Computed values

* Pt₂Se₃Te [P3̄m1], -1% biaxial strain parallel to (0001): r2SCAN+D3(BJ) mean atomic volume 21.6 Å^3/atom